r2SCAN gives Zr2TiNi2Pd2As4 (Pm) a mean atoms-in-molecules (AIM) basin volume for Zr of 13.6 Å³, a mean atoms-in-molecules (AIM) basin volume for Ti of 10.8 Å³, a mean atoms-in-molecules (AIM) basin volume for Ni of 13.1 Å³, a mean atoms-in-molecules (AIM) basin volume for Pd of 18.1 Å³ and a mean atoms-in-molecules (AIM) basin volume for As of 20.7 Å³.
r2SCAN+rVV10 predicts that C4H7Al3FN2O12P3 (P-1) has a mean atoms-in-molecules (AIM) basin volume for F of 13.9 Å³.
r2SCAN+U gives Na2NpCl5 (Cmcm) a mean atoms-in-molecules (AIM) basin volume for Na of 9.7 Å³, a mean atoms-in-molecules (AIM) basin volume for Np of 21.9 Å³ and a mean atoms-in-molecules (AIM) basin volume for Cl of 36.5 Å³.
r2SCAN predicts that MoMnRuAl (F-43m) has a mean atoms-in-molecules (AIM) basin volume for Mo of 15.3 Å³, a mean atoms-in-molecules (AIM) basin volume for Mn of 12.4 Å³, a mean atoms-in-molecules (AIM) basin volume for Ru of 21.2 Å³ and a mean atoms-in-molecules (AIM) basin volume for Al of 7.5 Å³.
r2SCAN+U gives CuCr3O8 (C2/m) a mean atoms-in-molecules (AIM) basin volume for Cu of 10.3 Å³, a mean atoms-in-molecules (AIM) basin volume for Cr of 7.4 Å³ and a mean atoms-in-molecules (AIM) basin volume for O of 13.8 Å³.
r2SCAN predicts that KOs(PO4)2 (R-3) has a mean atoms-in-molecules (AIM) basin volume for K of 22.1 Å³, a mean atoms-in-molecules (AIM) basin volume for Os of 10.5 Å³, a mean atoms-in-molecules (AIM) basin volume for P of 2.9 Å³ and a mean atoms-in-molecules (AIM) basin volume for O of 15.7 Å³.
r2SCAN gives K2B12H12 (Fm-3) a mean atoms-in-molecules (AIM) basin volume for K of 21.4 Å³, a mean atoms-in-molecules (AIM) basin volume for B of 6.7 Å³ and a mean atoms-in-molecules (AIM) basin volume for H of 11.4 Å³.
r2SCAN+U predicts that Co2PaO6 (P-31m) has a mean atoms-in-molecules (AIM) basin volume for Co of 6.7 Å³, a mean atoms-in-molecules (AIM) basin volume for Pa of 15.6 Å³ and a mean atoms-in-molecules (AIM) basin volume for O of 11.2 Å³.
r2SCAN+U predicts that Cs2AcPu3O12 (C2/m) has a mean atoms-in-molecules (AIM) basin volume for Cs of 35.9 Å³, a mean atoms-in-molecules (AIM) basin volume for Ac of 21.4 Å³, a mean atoms-in-molecules (AIM) basin volume for Pu of 13.9 Å³ and a mean atoms-in-molecules (AIM) basin volume for O of 15.4 Å³.
r2SCAN predicts that Hf2NiSb (P2_1/m) has a mean atoms-in-molecules (AIM) basin volume for Hf of 15.5 Å³, a mean atoms-in-molecules (AIM) basin volume for Ni of 18.8 Å³ and a mean atoms-in-molecules (AIM) basin volume for Sb of 27.1 Å³.
r2SCAN predicts that Sc3Hf3FeAs2 (P-62m) has a mean atoms-in-molecules (AIM) basin volume for Sc of 12.3 Å³, a mean atoms-in-molecules (AIM) basin volume for Hf of 19.4 Å³, a mean atoms-in-molecules (AIM) basin volume for Fe of 24.1 Å³ and a mean atoms-in-molecules (AIM) basin volume for As of 28.9 Å³.
r2SCAN gives CaTi2O2(PO4)2 (Fdd2) a mean atoms-in-molecules (AIM) basin volume for Ca of 12.5 Å³, a mean atoms-in-molecules (AIM) basin volume for Ti of 7.1 Å³, a mean atoms-in-molecules (AIM) basin volume for P of 2.7 Å³ and a mean atoms-in-molecules (AIM) basin volume for O of 13.8 Å³.